isolated tungsten adatom on the (110) surface of tantalum subjected to 3% tensile biaxial strain by r²SCAN+rVV10 => nearest-neighbor Ta distance at the saddle point of the minimum-barrier hop 2.43 Å, adatom height at the transition state of the easiest hop, relative to the clean surface's outermost atom 1.80 Å, QTAIM (Bader) charge at the saddle point of the lowest-barrier hop -0.60 e, abs(m_s) of the adatom from Hirshfeld partitioning, saddle point of the lowest-barrier hop 0.57 μB